Within DFT (r2SCAN), the Sn_C defect in 3C-SiC (#216) (remark: may be far off, from a poor partition) is found to have a net atomic charge of Sn from Bader analysis, defect charge state +1 of -1.04 e and a net atomic charge of Sn from Bader analysis, defect charge state 0 of -1.37 e.

substitutional defect Sn_W in an unsupported 2H-WS2 sheet one monolayer thick was studied in hybrid DFT (HSE06) (remark: such sites, shapes and spins missed their lab check), where its Bader charge of the Sn atom in charge state -1 equals 1.69 e, its net magnetic moment from spin at q = -2 equals 0.0 μB, its nearest-neighbor distance of the Sn atom (to S) in the -2 charge state equals 2.50 angstrom and its Bader charge of the Sn atom in charge state -2 equals 1.72 e.

The Sn_Pb defect in lead zirconium titanium oxide Pb2ZrTiO6 (#160) (lattice site of multiplicity 3 and Wyckoff letter a, bonded to 9 O, bond lengths averaging 2.77 Å) was studied in DFT (r2SCAN), where its net atomic charge of Sn from Bader analysis, defect charge state +2 equals 2.42 e and its net atomic charge of Sn from Bader analysis, defect charge state 0 equals 1.42 e.

A top Sn atom (originally bonded to 5 O and 1 F) carrying 4 Cl (the surface has 4 F fewer) on fluorinated rutile SnO2(110) (9.3 F/nm²) (in-plane supercell area: 1.29 nm2) was studied in r2SCAN+rVV10 (remark: a state may be metastable; sensitive to the slab's thickness), where its Bader charge of the Sn atom equals 2.18 e, its total ligand charge by Bader partitioning equals -2.02 e, its outward displacement of the Sn atom equals 2.47 angstrom, its minimum bond length of the Sn atom to the surface equals 2.03 angstrom and its number of surface atoms still bonded to the Sn atom equals 1.

Within r2SCAN+rVV10, a top Sn atom (originally bonded to 6 F) carrying 1 NH3 on (001)-oriented SnF4 surface (in-plane supercell area: 1.65 nm2) is found to have a Bader charge of the Sn atom of 2.79 e, a total ligand charge by Bader partitioning of 0.26 e, an outward displacement of the Sn atom of 0.02 angstrom, a minimum bond length of the Sn atom to the surface of 2.07 angstrom and a number of surface atoms still bonded to the Sn atom of 5.

A neutral Sn atom on Ga's site in clean GaN (10-10) facet (1.32 nm² simulation cell) was studied in r2SCAN+rVV10 (remark: the reference has a trapped carrier, so it depends on that one's depth), where its Bader charge of the Sn atom (in the top atomic layer) equals 1.47 e, its Bader charge of the Sn atom (in the second atomic layer) equals 2.05 e, its Bader charge of the Sn atom (in the third atomic layer) equals 2.01 e, its Bader charge of the Sn atom (in the fourth atomic layer) equals 2.04 e and its Bader charge of the Sn atom (in the sixth atomic layer) equals 2.05 e.

Within r2SCAN+rVV10, the Sn_In defect in indium antimonide InSb is found to have a net atomic charge of Sn from Bader analysis, defect charge state +1 of 0.42 e.

Within DFT (r2SCAN), Sn on Ga's site in ZnInGaO4 (R3m) is found to have a net atomic charge of Sn from Bader analysis, defect charge state +1 of 2.52 e.

Sn on In's site in wurtzite InN (P63mc) was studied in DFT (r2SCAN), where its net atomic charge of Sn from Bader analysis, defect charge state +1 equals 2.00 e.

Within DFT (r2SCAN), the Sn_Y defect in YAG (Y3Al5O12) is found to have a net atomic charge of Sn from Bader analysis, defect charge state +1 of 2.53 e and a net atomic charge of Sn from Bader analysis, defect charge state -1 of 1.44 e.

The Sn_Zr defect in zirconium oxide ZrO2 (#137) was studied in DFT (r2SCAN) (remark: this charge state isn't settled), where its net atomic charge of Sn from Bader analysis, defect charge state +2 equals 2.58 e.

Within DFT (r2SCAN), the Sn_Al defect in sapphire (Al2O3) is found to have a net atomic charge of Sn from Bader analysis, defect charge state +1 of 2.60 e and a net atomic charge of Sn from Bader analysis, defect charge state -1 of 1.47 e.